DFT results

Lu2MnPt2 (Cmce) by DFT (r2SCAN) => ρ 13.23 g/cm³, E_hull (compound itself excluded from the hull) 55 meV atom⁻¹, E_coh per atom 5.70 eV atom⁻¹, total DOS at the Fermi energy 0.47 per eV per atom
PaRu2Al (Fm-3m, No. 225) by DFT (r2SCAN) => ρ 11.13 g/cm³, E_coh per atom 6.23 eV atom⁻¹, total DOS at the Fermi energy 0.49 per eV per atom
PbBrF (P4/nmm) by r2SCAN+rVV10 => ρ 7.74 g/cm³, E_hull (compound itself excluded from the hull) -44 meV atom⁻¹, E_coh per atom 3.71 eV atom⁻¹
Sr2CrOsO6 (R-3) by DFT (r2SCAN) => ρ 7.19 g/cm³, E_hull (compound itself excluded from the hull) -79 meV atom⁻¹, E_coh per atom 5.65 eV atom⁻¹
K2PtC2 (P-3m1, No. 164) by DFT (r2SCAN) => ρ 4.16 g/cm³, E_coh per atom 4.70 eV atom⁻¹
Na5Fe3O8 (P-1) by r2SCAN+U => ρ 3.94 g/cm³
Na2Hg2S3 (I213, No. 199) by r2SCAN+rVV10 => ρ 4.23 g/cm³, E_hull (compound itself excluded from the hull) 154 meV atom⁻¹, E_coh per atom 2.43 eV atom⁻¹
Li4GdLuIn2 (P4/mmm, No. 123) by DFT (r2SCAN) => ρ 6.19 g/cm³, E_hull (compound itself excluded from the hull) 8 meV atom⁻¹, E_coh per atom 2.76 eV atom⁻¹, total DOS at the Fermi energy 0.13 per eV per atom